HSE06 on r²SCAN geometries run on InGaZnO4 in the amorphous state, O atom (neighbours Zn at 2.06 Å (which has 4 O), In at 2.11 Å (5 O), In at 2.15 Å (5 O), In at 2.24 Å (6 O); 2.32 Å from the defect) at an O vacancy (charge +2; the missing O was bonded to 2 In, 1 Ga and 1 Zn; nearest metals In at 2.3 Å, In at 2.3 Å, Zn at 2.5 Å, Ga at 2.9 Å and Ga at 3.2 Å) (remark: such values missed their lab check; a learned potential made the glass; the sign means little, as η is near 1) finished: C_Q (e²qQ/h) of ¹⁷O = -2.13 MHz, asymmetry parameter η of the electric field gradient tensor = 0.90
LAK on r²SCAN geometries run on indium gallium oxide (amorphous, 1 In per 1 Ga), O atom (bonded to 2 In and 1 Ga; 3.68 Å from the defect) at interstitial H (charge +1; as a hydroxyl; nearest metals Ga at 2.4 Å, In at 2.7 Å, Ga at 2.8 Å, In at 2.9 Å and In at 3.1 Å) (remark: such values missed their lab check; a learned potential made the glass; includes a lasting rearrangement of the glass) finished: C_Q (e²qQ/h) of ¹⁷O = 5.59 MHz
HSE06 on r²SCAN geometries run on gallium zinc oxide (amorphous, 1 Ga per 1 Zn), O atom (bonded to 1 Ga and 3 Zn; 3.50 Å from the defect) at an O vacancy holding two H (charge +2; as one H on metal and a hydroxyl; the missing O was bonded to 2 Ga and 2 Zn; nearest metals Ga at 1.8 Å, Zn at 2.6 Å, Zn at 2.9 Å, Ga at 3.0 Å and Zn at 3.1 Å) (remark: such values missed their lab check; a learned potential made the glass) finished: C_Q (e²qQ/h) of ¹⁷O = 2.02 MHz
r2SCAN run on Ga2O3 in the amorphous state, O atom (bonded to 3 Ga; 2.93 Å from the defect) at interstitial H (charge -1; as a hydroxyl; nearest metals Ga at 2.6 Å, Ga at 2.6 Å, Ga at 2.8 Å, Ga at 2.9 Å and Ga at 3.1 Å) (remark: such values missed their lab check; a learned potential made the glass; metals trap two of the electrons, and in HSE06 such forms are almost never as stable as charge +1; includes a lasting rearrangement of the glass) finished: C_Q (e²qQ/h) of ¹⁷O = 5.98 MHz, asymmetry parameter η of the electric field gradient tensor = 0.29
r2SCAN run on amorphous In-Ga-Zn oxide (In:Ga:Zn = 2:1:1), O atom (bonded to 2 In and 1 Ga; 3.46 Å from the defect) at an O vacancy (charge 0; the missing O was bonded to 2 In and 1 Ga; nearest metals Ga at 1.6 Å, In at 1.7 Å, In at 2.2 Å, Zn at 3.8 Å and In at 3.9 Å) (remark: such values missed their lab check; a learned potential made the glass) finished: C_Q (e²qQ/h) of ¹⁷O = 4.79 MHz, asymmetry parameter η of the electric field gradient tensor = 0.14
LAK on r²SCAN geometries run on In-Ga-Zn oxide (amorphous, 4:1:1 metal atomic ratio), O atom (bonded to 4 In at 2.10 to 2.26 Å), quenched sample no. 2, free of defects (remark: such values missed their lab check; a learned potential made the glass) finished: C_Q (e²qQ/h) of ¹⁷O = 2.87 MHz
LAK on r²SCAN geometries run on In-Ga-Zn oxide (amorphous, 1:3:2 metal atomic ratio), O atom (bonded to 1 Ga and 2 Zn; 2.76 Å from the defect) at an O vacancy (charge +2; the missing O was bonded to 1 In, 1 Ga and 1 Zn; nearest metals Zn at 2.4 Å, In at 2.9 Å, Ga at 3.2 Å, Ga at 3.3 Å and Ga at 3.4 Å) (remark: such values missed their lab check; a learned potential made the glass) finished: C_Q (e²qQ/h) of ¹⁷O = -4.52 MHz
LAK on r²SCAN geometries run on In-Ga-Zn oxide (amorphous, 3:1:1 metal atomic ratio), O atom (bonded to 2 In, 1 Ga and 1 Zn; 3.00 Å from the defect) at an O vacancy holding two H (charge +2; as one H on metal and a hydroxyl; the missing O was bonded to 3 In and 1 Ga; nearest metals Ga at 1.7 Å, In at 2.3 Å, In at 2.6 Å, In at 2.9 Å and In at 3.3 Å) (remark: such values missed their lab check; a learned potential made the glass) finished: C_Q (e²qQ/h) of ¹⁷O = -1.42 MHz